First-principles data

a-InGaZnO4 model prepared by cooling at 3 K/ps, Ga atom (bonded to 4 O; 3.55 Å from the defect) at interstitial H (charge +1; as a hydroxyl; nearest metals Zn at 2.4 Å, In at 2.6 Å, In at 2.7 Å, Zn at 2.9 Å and Zn at 3.0 Å)
functional: LAK on r2SCAN geometries
remark: such values missed their lab check; a learned potential made the glass
C_Q (e²qQ/h) of ⁷¹Ga: -17.0 MHz